Computed values

Compound, Symmetry, Theory, Result
TiO(IO3)2, Cmc21, r²SCAN+rVV10, r.m.s. amplitude of vibration of oxygen parallel to the a axis at 298 K 0.113 angstrom; rms displacement u_rms of O along [010] at T = 298 K 0.118 angstrom; r.m.s. amplitude of thermal vibration of O along the c-axis at T = 298 K 0.109 angstrom
La3CuSnSe7, P63, r²SCAN+rVV10, "r.m.s. amplitude of thermal vibration of Se along the c-axis at T = 298 K 0.104 angstrom; root mean square atomic displacement (Se, ⊥ c, 298 K) 0.097 angstrom"
DyZnPO, R-3m, r²SCAN, "r.m.s. amplitude of thermal vibration of Dy along the c-axis at T = 298 K 0.067 angstrom; root mean square atomic displacement (Dy, ⊥ c, 298 K) 0.067 angstrom; r.m.s. amplitude of thermal vibration of Zn along the c-axis at T = 298 K 0.100 angstrom; root mean square atomic displacement (Zn, ⊥ c, 298 K) 0.087 angstrom; r.m.s. amplitude of thermal vibration of P along the c-axis at T = 298 K 0.076 angstrom; root mean square atomic displacement (P, ⊥ c, 298 K) 0.076 angstrom"
NdBi2O4Br, P4/mmm, r²SCAN, "r.m.s. amplitude of thermal vibration of Br along the c-axis at T = 298 K 0.132 angstrom; root mean square atomic displacement (Br, ⊥ c, 298 K) 0.127 angstrom"
Sr3Se2S, P-3m1, r²SCAN+rVV10, "r.m.s. amplitude of thermal vibration of Sr along the c-axis at T = 298 K 0.095 angstrom; root mean square atomic displacement (Sr, ⊥ c, 298 K) 0.095 angstrom; r.m.s. amplitude of thermal vibration of Se along the c-axis at T = 298 K 0.094 angstrom; root mean square atomic displacement (Se, ⊥ c, 298 K) 0.095 angstrom; r.m.s. amplitude of thermal vibration of S along the c-axis at T = 298 K 0.096 angstrom; root mean square atomic displacement (S, ⊥ c, 298 K) 0.096 angstrom"
Ba3CrZr2O9, C2/m, r²SCAN+U, r.m.s. amplitude of vibration of zirconium parallel to the a axis at 298 K 0.055 angstrom; rms displacement u_rms of Zr along [010] at T = 298 K 0.056 angstrom; r.m.s. amplitude of thermal vibration of Zr along the c-axis at T = 298 K 0.055 angstrom; r.m.s. amplitude of vibration of oxygen parallel to the a axis at 298 K 0.081 angstrom; rms displacement u_rms of O along [010] at T = 298 K 0.083 angstrom; r.m.s. amplitude of thermal vibration of O along the c-axis at T = 298 K 0.082 angstrom
La5Pd2O12, C2/m, r²SCAN, r.m.s. amplitude of vibration of oxygen parallel to the a axis at 298 K 0.084 angstrom; rms displacement u_rms of O along [010] at T = 298 K 0.081 angstrom; r.m.s. amplitude of thermal vibration of O along the c-axis at T = 298 K 0.086 angstrom
NiRhTaO6, P42nm, r²SCAN+U, "r.m.s. amplitude of thermal vibration of Ni along the c-axis at T = 298 K 0.058 angstrom; root mean square atomic displacement (Ni, ⊥ c, 298 K) 0.065 angstrom; r.m.s. amplitude of thermal vibration of Rh along the c-axis at T = 298 K 0.053 angstrom; root mean square atomic displacement (Rh, ⊥ c, 298 K) 0.059 angstrom; r.m.s. amplitude of thermal vibration of Ta along the c-axis at T = 298 K 0.077 angstrom; root mean square atomic displacement (Ta, ⊥ c, 298 K) 0.067 angstrom"
SrNi3(CO3)4, R32, r²SCAN+U, "r.m.s. amplitude of thermal vibration of Sr along the c-axis at T = 298 K 0.095 angstrom; root mean square atomic displacement (Sr, ⊥ c, 298 K) 0.093 angstrom; r.m.s. amplitude of thermal vibration of Ni along the c-axis at T = 298 K 0.082 angstrom; root mean square atomic displacement (Ni, ⊥ c, 298 K) 0.073 angstrom; r.m.s. amplitude of thermal vibration of C along the c-axis at T = 298 K 0.086 angstrom; root mean square atomic displacement (C, ⊥ c, 298 K) 0.075 angstrom"
ScTi2N3, Immm, r²SCAN, r.m.s. amplitude of vibration of nitrogen parallel to the a axis at 298 K 0.058 angstrom; rms displacement u_rms of N along [010] at T = 298 K 0.058 angstrom; r.m.s. amplitude of thermal vibration of N along the c-axis at T = 298 K 0.058 angstrom
iron(III) tantalate, Pbcn, r²SCAN+U, r.m.s. amplitude of vibration of oxygen parallel to the a axis at 298 K 0.074 angstrom; rms displacement u_rms of O along [010] at T = 298 K 0.073 angstrom; r.m.s. amplitude of thermal vibration of O along the c-axis at T = 298 K 0.070 angstrom
YRu2Ge2, I4/mmm, r²SCAN, "r.m.s. amplitude of thermal vibration of Y along the c-axis at T = 298 K 0.095 angstrom; root mean square atomic displacement (Y, ⊥ c, 298 K) 0.086 angstrom; r.m.s. amplitude of thermal vibration of Ru along the c-axis at T = 298 K 0.077 angstrom; root mean square atomic displacement (Ru, ⊥ c, 298 K) 0.061 angstrom; r.m.s. amplitude of thermal vibration of Ge along the c-axis at T = 298 K 0.073 angstrom; root mean square atomic displacement (Ge, ⊥ c, 298 K) 0.068 angstrom"
orthorhombic Ca3Mn2O7, Cmc2_1, r²SCAN+U, r.m.s. amplitude of vibration of oxygen parallel to the a axis at 298 K 0.081 angstrom; rms displacement u_rms of O along [010] at T = 298 K 0.079 angstrom; r.m.s. amplitude of thermal vibration of O along the c-axis at T = 298 K 0.082 angstrom
CsLiCl2, P4/nmm, r²SCAN+rVV10, "r.m.s. amplitude of thermal vibration of Cs along the c-axis at T = 298 K 0.152 angstrom; root mean square atomic displacement (Cs, ⊥ c, 298 K) 0.161 angstrom; r.m.s. amplitude of thermal vibration of Li along the c-axis at T = 298 K 0.148 angstrom; root mean square atomic displacement (Li, ⊥ c, 298 K) 0.183 angstrom; r.m.s. amplitude of thermal vibration of Cl along the c-axis at T = 298 K 0.157 angstrom; root mean square atomic displacement (Cl, ⊥ c, 298 K) 0.159 angstrom"
CsBiZnTe3, Cmcm, r²SCAN+rVV10, r.m.s. amplitude of vibration of cesium parallel to the a axis at 298 K 0.149 angstrom; rms displacement u_rms of Cs along [010] at T = 298 K 0.146 angstrom; r.m.s. amplitude of thermal vibration of Cs along the c-axis at T = 298 K 0.185 angstrom; r.m.s. amplitude of vibration of bismuth parallel to the a axis at 298 K 0.114 angstrom; rms displacement u_rms of Bi along [010] at T = 298 K 0.154 angstrom; r.m.s. amplitude of thermal vibration of Bi along the c-axis at T = 298 K 0.113 angstrom
LaY7O12, C2/c, r²SCAN, r.m.s. amplitude of vibration of oxygen parallel to the a axis at 298 K 0.077 angstrom; rms displacement u_rms of O along [010] at T = 298 K 0.077 angstrom; r.m.s. amplitude of thermal vibration of O along the c-axis at T = 298 K 0.077 angstrom
Ba7Cr(BO3)6, P-1, r²SCAN+U, r.m.s. amplitude of vibration of barium parallel to the a axis at 298 K 0.100 angstrom; rms displacement u_rms of Ba along [010] at T = 298 K 0.101 angstrom; r.m.s. amplitude of thermal vibration of Ba along the c-axis at T = 298 K 0.101 angstrom; r.m.s. amplitude of vibration of chromium parallel to the a axis at 298 K 0.078 angstrom; rms displacement u_rms of Cr along [010] at T = 298 K 0.076 angstrom; r.m.s. amplitude of thermal vibration of Cr along the c-axis at T = 298 K 0.076 angstrom
Cs2NaVF6, C2/m, r²SCAN+U, r.m.s. amplitude of vibration of cesium parallel to the a axis at 298 K 0.124 angstrom; rms displacement u_rms of Cs along [010] at T = 298 K 0.123 angstrom; r.m.s. amplitude of thermal vibration of Cs along the c-axis at T = 298 K 0.135 angstrom; r.m.s. amplitude of vibration of sodium parallel to the a axis at 298 K 0.118 angstrom; rms displacement u_rms of Na along [010] at T = 298 K 0.117 angstrom; r.m.s. amplitude of thermal vibration of Na along the c-axis at T = 298 K 0.110 angstrom
AlWO4, C2/m, r²SCAN+U, r.m.s. amplitude of vibration of oxygen parallel to the a axis at 298 K 0.064 angstrom; rms displacement u_rms of O along [010] at T = 298 K 0.060 angstrom; r.m.s. amplitude of thermal vibration of O along the c-axis at T = 298 K 0.064 angstrom
Cu2Al2TeS3, C2, r²SCAN, r.m.s. amplitude of vibration of copper parallel to the a axis at 298 K 0.120 angstrom; rms displacement u_rms of Cu along [010] at T = 298 K 0.127 angstrom; r.m.s. amplitude of thermal vibration of Cu along the c-axis at T = 298 K 0.125 angstrom; r.m.s. amplitude of vibration of aluminum parallel to the a axis at 298 K 0.091 angstrom; rms displacement u_rms of Al along [010] at T = 298 K 0.092 angstrom; r.m.s. amplitude of thermal vibration of Al along the c-axis at T = 298 K 0.096 angstrom
Ba2LaO3, Immm, r²SCAN, r.m.s. amplitude of vibration of oxygen parallel to the a axis at 298 K 0.097 angstrom; rms displacement u_rms of O along [010] at T = 298 K 0.122 angstrom; r.m.s. amplitude of thermal vibration of O along the c-axis at T = 298 K 0.099 angstrom
SrZnNi(PO4)2, P-1, r²SCAN+U, r.m.s. amplitude of vibration of oxygen parallel to the a axis at 298 K 0.089 angstrom; rms displacement u_rms of O along [010] at T = 298 K 0.094 angstrom; r.m.s. amplitude of thermal vibration of O along the c-axis at T = 298 K 0.094 angstrom
saltonseaite (K3NaMnCl6), -, r²SCAN+U+rVV10, "r.m.s. amplitude of thermal vibration of K along the c-axis at T = 298 K 0.152 angstrom; root mean square atomic displacement (K, ⊥ c, 298 K) 0.145 angstrom; r.m.s. amplitude of thermal vibration of Na along the c-axis at T = 298 K 0.122 angstrom; root mean square atomic displacement (Na, ⊥ c, 298 K) 0.168 angstrom; r.m.s. amplitude of thermal vibration of Mn along the c-axis at T = 298 K 0.111 angstrom; root mean square atomic displacement (Mn, ⊥ c, 298 K) 0.121 angstrom"
Eu2MgSi2O7, P-421m, r²SCAN, "r.m.s. amplitude of thermal vibration of O along the c-axis at T = 298 K 0.086 angstrom; root mean square atomic displacement (O, ⊥ c, 298 K) 0.100 angstrom"